Within HSE06, the F-decorated Si dangling-bond defect (two Si-Si back bonds, one Si-O back bond) close to the Si(001)-HfSiO4 interface (in the silicon, 0.7 Å away from interface 1 with HfSiO4, top (001) face) (remark: one site in one model; the site was built around H, so may be tight; a lower structure may be missing; not checked against measurements) is found to have a binding energy ΔE_b at E_F − E_V(Si) = 0 (reference: F interstitial 8.0 Å into the Si, positive for a bound state) of 2.50 eV, a binding energy with respect to the fluorine interstitial 8.0 Å deep in the silicon (positive when bound) for a Fermi level in the middle of the silicon band gap of 3.42 eV and an energy gained on trapping F from an interstitial site 8.0 Å deep in the Si with E_F at the bottom of the Si conduction band of 3.34 eV.